Computed values

r²SCAN+D3(BJ)-ATM predicts that an As-on-O substitution (site 6 of 8) in triclinic LaTiNO2 (P1, No. 1) (doped with 6.25% arsenic) has a net spin magnetic moment per cell of 1 μ_B and a largest local spin magnetic moment μ_spin of 0.269 μ_B.

mTASK gives a Nb-on-Mg substitution in cubic Mg2Si (doped with 3.85% niobium) (remark: doubtful) a net spin magnetic moment per cell of 3 μ_B.

PBEsol gives a Ta-on-Hf substitution in orthorhombic Zn2HfO4 (Pbam, No. 55) (1 in every 4 substituted) (remark: doubtful: the moment doesn't fit the electron count, so bands are partly filled on this k-mesh) a net spin magnetic moment per cell of 0.558 μ_B and a largest local spin magnetic moment μ_spin of 0.400 μ_B.

mBEEF gives a neutral Y interstitial in Be2Y2SiO7 (P-421m) (48-atom cell) a net spin magnetic moment per cell of 1 μ_B and a largest local spin magnetic moment μ_spin of 0.575 μ_B.

PBEsol predicts that Fe substituting for Ni in Nb4NiInC2 (P-6m2) (1 in 4) (remark: doubtful) has a net spin magnetic moment per cell of 0.593 μ_B.

PBEsol gives a Ca-on-Sc substitution in rhombohedral Sc3IrO6 (R-3, No. 148) (1 in every 12 substituted) a net spin magnetic moment per cell of 1 μ_B and a largest local spin magnetic moment μ_spin of 0.166 μ_B.

r2SCAN gives a Cr-on-vanadium substitution in monoclinic Ca2VO3 (C2/m, No. 12) (1 in every 8 substituted) a net spin magnetic moment per cell of 1 μ_B and a largest local spin magnetic moment μ_spin of 3.325 μ_B.

r2SCAN gives a neutral Sn antisite on the Se site (site 5 of 5) in trigonal Zr2Sn2S3Se5 (P3m1, No. 156) (simulation box of 36 atoms) (remark: doubtful: the moment doesn't fit the electron count, so bands are partly filled on this k-mesh) a net spin magnetic moment per cell of 2.125 μ_B and a largest local spin magnetic moment μ_spin of 0.720 μ_B.

RS-DDH predicts that a neutral Mo antisite on the Se site (next to 2 Mo and 1 W) in orthorhombic WMoS2Se2 (Pmm2, No. 25) (simulation box of 24 atoms) has a net spin magnetic moment per cell of 2 μ_B and a largest local spin magnetic moment μ_spin of 1.830 μ_B.

PBEsol predicts that a Nb-on-Cr substitution in monoclinic RbGaCr2O8 (C2/m, No. 12) (1 in every 6 substituted) has a net spin magnetic moment per cell of 1 μ_B and a largest local spin magnetic moment μ_spin of 0.206 μ_B.

PBEsol gives a neutral In vacancy (site 1 of 3) in orthorhombic In6AlPAs6 (Imm2, No. 44) (simulation box of 28 atoms) (remark: doubtful) a net spin magnetic moment per cell of 0.055 μ_B and a largest local spin magnetic moment μ_spin of 0.013 μ_B.

r²SCAN+rVV10 predicts that a neutral F interstitial in LaCoN3 (C2/m) (30-atom cell) has a net spin magnetic moment per cell of 1 μ_B and a largest local spin magnetic moment μ_spin of 0.275 μ_B.

MS2 predicts that a Ta-on-vanadium substitution (site 1 of 2) in rhombohedral HfV2MoO6 (R3, No. 146) (1 in every 8 substituted) (remark: doubtful) has a net spin magnetic moment per cell of 8 μ_B and a largest local spin magnetic moment μ_spin of 2.320 μ_B.

r²SCAN+D4 predicts that a neutral Ga vacancy (site 2 of 3) in triclinic InGa6P7 (P1, No. 1) (simulation box of 28 atoms) (remark: doubtful: the moment doesn't fit the electron count, so bands are partly filled on this k-mesh) has a net spin magnetic moment per cell of 1.665 μ_B and a largest local spin magnetic moment μ_spin of 0.383 μ_B.

PBEsol gives a Se-on-In substitution in trigonal InSb (P3m1, No. 156) (1 in every 18 substituted) (remark: doubtful: the moment doesn't fit the electron count, so bands are partly filled on this k-mesh) a net spin magnetic moment per cell of 0.746 μ_B and a largest local spin magnetic moment μ_spin of 0.125 μ_B.

r²SCAN+rVV10 gives a neutral Mo-on-La antisite in La2MoO6 (P21/c) (36-atom cell) a net spin magnetic moment per cell of 3 μ_B and a largest local spin magnetic moment μ_spin of 1.762 μ_B.

LDA gives Pb substituting for In (site 2 of 3) in BiIn3Se6 (P21/m) (1 in 12) (remark: doubtful) a net spin magnetic moment per cell of 0.000 μ_B and a largest local spin magnetic moment μ_spin of 0.000 μ_B.

PBEsol predicts that a neutral Na vacancy in rhombohedral ordered Cs1.5Na1.5As (R-3m, No. 166) (simulation box of 32 atoms) has a net spin magnetic moment per cell of 1 μ_B and a largest local spin magnetic moment μ_spin of 0.234 μ_B.

PBEsol gives a neutral O vacancy (next to 1 U) in a sheet of UB2O6 (27-atom cell) (remark: doubtful) a net spin magnetic moment per cell of 2 μ_B and a largest local spin magnetic moment μ_spin of 1.099 μ_B.

revTPSS gives P substituting for O (site 2 of 3) in MgO (Ibam) (1 in 24) a net spin magnetic moment per cell of 1 μ_B and a largest local spin magnetic moment μ_spin of 0.313 μ_B.

HSE03 predicts that a Cr-on-Fe substitution in CuAl2-type FeGe2 (1 in every 8 substituted) (remark: doubtful) has a net spin magnetic moment per cell of 18.34 μ_B.

OFR2 gives a neutral As vacancy (site 4 of 5) in trigonal ordered InP0.375As0.625 (P3m1, No. 156) (simulation box of 48 atoms) (remark: doubtful) a net spin magnetic moment per cell of 0.332 μ_B and a largest local spin magnetic moment μ_spin of 0.037 μ_B.

mBJ gives a Co substitutional in Si-I (1 in every 32 substituted) a net spin magnetic moment per cell of 1 μ_B and a largest local spin magnetic moment μ_spin of 0.962 μ_B.

r²SCAN+D4 predicts that a Cd-on-Al substitution in tetragonal Sr3AlO4F (I4/mcm, No. 140) (1 in every 4 substituted) has a net spin magnetic moment per cell of 1 μ_B and a largest local spin magnetic moment μ_spin of 0.196 μ_B.

PBEsol gives a Nb-on-Ga substitution in NaCl-type GaN (1 in every 27 substituted) (remark: doubtful: the moment doesn't fit the electron count, so bands are partly filled on this k-mesh) a net spin magnetic moment per cell of 0.667 μ_B and a largest local spin magnetic moment μ_spin of 0.360 μ_B.

PBEsol gives a neutral Fr vacancy in Fr2MgS2 (Ibam) (30-atom cell) (remark: doubtful: the moment doesn't fit the electron count, so bands are partly filled on this k-mesh) a net spin magnetic moment per cell of 0.524 μ_B and a largest local spin magnetic moment μ_spin of 0.067 μ_B.

PBEsol predicts that Ca substituting for Nb in ferroelectric LiNbO3 (R3c) (1 in 8) has a net spin magnetic moment per cell of 3 μ_B and a largest local spin magnetic moment μ_spin of 0.472 μ_B.

PBEsol gives a Pb-on-Ga substitution (next to 4 P) in rhombohedral Ga3Al4P6As (R3m, No. 160) (1 in every 9 substituted) (remark: doubtful) a net spin magnetic moment per cell of 0.250 μ_B and a largest local spin magnetic moment μ_spin of 0.030 μ_B.

r2SCAN gives a Lu-on-Sr substitution in rhombohedral SrPdBi2O6 (R3, No. 146) (1 in every 4 substituted) a net spin magnetic moment per cell of 0.995 μ_B and a largest local spin magnetic moment μ_spin of 0.207 μ_B.

r2SCAN gives Ni substituting for Ag (site 2 of 2) in Ag2GaBO4 (I-4) (12.5% Ni) a net spin magnetic moment per cell of 1.031 μ_B and a largest local spin magnetic moment μ_spin of 1.086 μ_B.

r2SCAN predicts that a Ba-on-K substitution in tetragonal K2LiScCl6 (I4/m, No. 87) (1 in every 10 substituted) has a net spin magnetic moment per cell of 1 μ_B and a largest local spin magnetic moment μ_spin of 0.173 μ_B.

SOGGA predicts that an As-on-Se substitution in trigonal ordered WSe0.5Te1.5 (P-3m1, No. 164) (1 in every 8 substituted) (remark: doubtful: the moment doesn't fit the electron count, so bands are partly filled on this k-mesh) has a net spin magnetic moment per cell of 0.659 μ_B and a largest local spin magnetic moment μ_spin of 0.084 μ_B.